Simulation summary

Q: What does DFT (r2SCAN) give for interstitial O at the Σ5 (210)[001] symmetric tilt grain boundary in fcc Cu (one O atom per 0.14 nm² of GB area, tension normal to the GB at 0 K, lateral lattice parameters fixed, 30-site bicrystal, minimum width 3.6 Å, GB spacing 12 Å, strain relative to the length of the clean bicrystal) (remark: less sure, as a step didn't converge; a rearranged structure's, as it gave way in part first, so it may depend much on the loading steps)?
A: The length of the most elongated Cu–Cu bond at the maximum stress is 5.97 Å.